Calculated properties

wurtzite aluminium nitride [P63mc], Ru replacing Al, charge 0, spin 1/2, about C1 symmetry, nucleus: Al with 4 N at 1.86 to 1.89 Å, 3.21 Å from the atom with the most spin by DD-PBE0 on HSE06 geometries (remark: the isotropic part lacks core polarization) -> isotropic ²⁷Al hyperfine coupling a 23.7 MHz, axial ²⁷Al hyperfine coupling b (A∥ = a + 2b) 1.62 MHz
α-aluminum(III) oxide [R-3c], Sc replacing Al, charge +1, spin 1/2, about C1 symmetry, nucleus: Al with 5 O at 1.78 to 1.97 Å, 2.4 Å from the atom with the most spin by PBEsol on HSE06 geometries (remark: the isotropic part lacks core polarization) -> isotropic ²⁷Al hyperfine coupling a -6.04 MHz, axial ²⁷Al hyperfine coupling b (A∥ = a + 2b) 0.66 MHz